crystal & space group & functional & remark & mixing energy relative to BaSnO₃ and BaZrO₃ in the R3̄c structure [meV/atom] \\
\hline
rhombohedral SnZrBa₂O₆ & R3̄ & HSE & doubtful & -23.27 \\